Calculated properties

Calculations on PtCuZn3 (C2/c) with r2SCAN yield an atomic volume of 13 A^3/atom.

With r2SCAN, we obtain for Mg6Sn2O (P-3m1) an atomic volume of 19 A^3/atom.

With HSE06, we obtain for LaTl2BiSe4 (P2/m) an atomic volume of 31 A^3/atom.

Calculations on Rb2K2BeAs2 (R-3m) with r2SCAN yield an atomic volume of 37 A^3/atom.

With r2SCAN, we obtain for ScAg3Zn2 (P63/mmc) an atomic volume of 17 A^3/atom.

With r2SCAN50, we obtain for Sr3CoC3P2N (Pm) an atomic volume of 21 A^3/atom.

With r2SCAN+D4, we obtain for MgHgZn2S4 (Cm) an atomic volume of 22 A^3/atom.

With HSE06, we obtain for ordered Cs0.25Rb0.25K0.5SrBi (I4mm) an atomic volume of 48 A^3/atom.

Calculations on Y3C (Immm) with PBEsol yield an atomic volume of 25 A^3/atom.

Calculations on Sr2AlGeP (P21/m) with HSE06 yield an atomic volume of 29 A^3/atom.

With r2SCAN, we obtain for HfTi2Ru2NiGa2Al (Amm2) an atomic volume of 15 A^3/atom.

With r2SCAN+D3(BJ), we obtain for Al4Se5S (Cm) an atomic volume of 22 A^3/atom.

Calculations on V2Pt (I4/mmm) with PBEsol yield an atomic volume of 14 A^3/atom.

With PBEsol, we obtain for TiVZn4 (P4/mmm) an atomic volume of 14 A^3/atom.

With r2SCAN, we obtain for Sc3Mn2IrSnGe2 (Amm2) an atomic volume of 18 A^3/atom.

Calculations on Co2NiRu5Ge2Si6 (P1) with PBEsol yield an atomic volume of 12 A^3/atom.